r2SCAN+rVV10 predicts that the reaction O-H* + O-Fe(C5H5)* → (O)2Fe* + CpH (later ligand exchange; following O-H* + FeCp2 → O-Fe(C5H5)* + CpH; the grafted Fe is bonded to one O and one OH of the surface) on amorphous SiO2 surface bearing 4.1 OH groups per nm² (1.45 nm² surface cell) (remark: may be largely strain; one patch of a glass that a learned potential made) has a product-state bond length of the newly formed Fe–O bond of 1.83 angstrom.